DFT results

PBE0-D3(BJ)//ωB97X-D3(BJ) run on gas-phase dissociative electron attachment e⁻ + ScCl3(SMe2) → ScCl2(SMe2) + Cl⁻ (remark: not checked against measurements) finished: E_th (thermochemical, 0 K) = 1.77 eV
LC-ωPBE-D3(BJ)/SMD//B3LYP-D4 run on Si(NH2)2F-NHSiH3 + H3PO4 reaction in water (Si–N bond breaking, silicon nitride cluster model), 1 further explicit water, etchant at 1 mol/L, associative path (remark: this method missed its lab check; the change with temperature is unreliable; probably overstates the barrier, as another protonated group would leave first; ωB97M-V's Si-N barriers are far below those from measured etch rates) finished: log10 of the reaction rate per bond in 1/s from the Eyring equation at 80 °C with 1 M etchant = 8.2, log10 of the reaction rate per bond in 1/s from the Eyring equation at 160 °C with 1 M etchant = 8.8
PBE0-D3(BJ)/SMD//B3LYP-D4 run on aqueous reaction in which the HO2⁻ anion oxidizes the silicon–germanium bond of the SiGe model cluster SiH(GeH3)(SiH3)-GeH3, stepwise oxidation mechanism, 3 additional explicit waters, etchant concentration 1 mol/L (remark: this method missed its lab check; the change with temperature is unreliable; ωB97M-V's barriers for Ge and SiGe are far above those from measured etch rates) finished: log10 of the reaction rate per bond in 1/s from the Eyring equation at 80 °C with 1 M etchant = 4.5
r2SCAN-D4//ωB97X-D3(BJ) run on dimer-to-monomer reaction (CuF)2 → CuF + CuF in the vapor phase (remark: not checked against measurements) finished: energy required to break the bond at T = 0 K = 2.21 eV
r2SCAN+rVV10 run on tetragonal P42/nmc Hf0.5Zr0.5O2 with Cr substituting 18.8% of the cation sites and charge-compensating vacancies on 4.69% of the O sites, 0 GPa, Hf13Zr13Cr6O61 quasirandom supercell, single configuration (remark: not checked against measurements; the tetragonal cell is distorted, and is tetragonal only on average) finished: calculated E_g (counting any defect levels) = 1.46 eV
DFT (PBEsol) run on P21/c monoclinic phase of ZrO2 with Y dopants on 3.12% of cation sites and V co-dopants on 3.12%, 0 GPa, Zr30YVO64 quasirandom supercell, single configuration (remark: not checked against measurements) finished: orientationally averaged ε_∞ = 5.40
ωB97M-V/SMD//B3LYP-D4 run on the aqueous cleavage of the Ga-O bond of [Ga(OH)3-OSi(OH)3]⁻ (a cluster model of a silicate of Ga) by H2O2 (keeping its O-O bond), 3 further explicit waters, etchant at 1 mol/L, a path on which the metal first binds the new group (remark: this method missed its lab check; includes the metal's uptake of water; the metal may hold too few waters; forms with a further bridge, which can be much lower, were left out) finished: relative electronic energy of the pre-reactive complex (separated reactants set to zero) = -75.9 kJ/mol, relative electronic energy of TS1 (Ga–O formation and H transfer, separated reactants set to zero) = -14.9 kJ/mol, ΔE_el(INT1, bond intact, new non-aqua ligand on the metal) vs. separated reactants = -67.2 kJ/mol, ΔE(TS2, 2 H transfers) relative to separated reactants = 8.2 kJ/mol, ΔE_elec (separated reactants → Int2, bond intact, new metal-bound group other than H2O) = -25.4 kJ/mol, relative electronic energy of TS3 (Ga-O scission, separated reactants set to zero) = -25.7 kJ/mol
RPBE on r2SCAN geometries run on clean TiN(100) surface after addition of 5.6 Cl/nm², recoil ejection of Cl from the surface, T = 0 K, cell area A = 0.71 nm², outward recoil ⊥ surface, outermost Cl bound to 1 surface Ti (remark: not checked against measurements) finished: E_removal (neutral Cl to infinite separation, unrelaxed) = 3.77 eV
harmonic transition-state theory on RPBE//rev-vdW-DF2 run on Al(Me-amd)(CH3)2* → Al(CH3)2* + Me-amd* on Al/Sc-terminated Al3Sc(111), Me-amd: N,N'-dimethylacetamidinate (remark: the reactant is unbound in this method, so this means little) finished: decadic logarithm of the forward rate coefficient in s⁻¹ at 200 °C = 6.1, decadic logarithm of the forward rate coefficient in s⁻¹ at 300 °C = 7.2, decadic logarithm of the forward rate coefficient in s⁻¹ at 400 °C = 8.0
PBEsol ΔSCF on r2SCAN+rVV10 geometries run on amorphous SiO2 surface with Si-CH3 species at an areal density of 4.1 nm⁻², F atom (bonded to Hf; F-Hf 1.94 Å; one of 2 alike) of intact adsorbed HfF4, adsorbed at a surface density of 0.69 × 10¹⁴ per cm² (remark: its lab check passed, but had no case like this; one small patch, and a learned potential made the glass) finished: F 1s core ionization energy (relative to the vacuum level of the surface with no adsorbate, calibrated using one experimental peak) = 689.28 eV
HSE06-D3(BJ)//r2SCAN+rVV10 run on Si0.5Ge0.5(100)-(2×1) surface, each dimer atom capped by one H, etch step (*Ge)(*Si)SiF2 + HF(g) + H2O(g) → (*Si)SiF3 + *GeH + H2O(g) (HF breaking the Si-Ge back bond, with H2O as the proton's relay; once the site has reacted with 1 HF), initial bond lengths of one Si at the site: Si–F 1.60 and 1.60 Å, Si–Si 2.35 Å, Si–Ge 2.38 Å, 1.22 nm² surface cell (remark: not checked against measurements; one random arrangement of the alloy) finished: initial-state coadsorption energy E_coads for both molecules (negative values indicate binding) = -0.73 eV, energy change of reaction, separated reactants to products after desorption = -0.89 eV, energy of the adsorbed product state with respect to the separated reactants = -0.92 eV, desorption energy (E_des) of the gas-phase product = 0.03 eV
r2SCAN+rVV10 run on a free-standing (112) film of 3 cation layers cut from tetragonal (P42/nmc) ZrO2, indexed on a 3.6 × 3.6 × 5.2 Å cell, bare, held to its symmetry (remark: not checked against measurements; keeps its phase only while its symmetry is held) finished: in-plane surface stress τ in the direction of the 5.08 Å cell vector (positive in tension) = -3.01 N/m, surface stress τ transverse to the 5.08 Å unit-cell edge (τ > 0 tensile) = 4.26 N/m, absolute off-diagonal component of the surface stress tensor, with one axis along the 5.08 Å cell edge = 0.02 N/m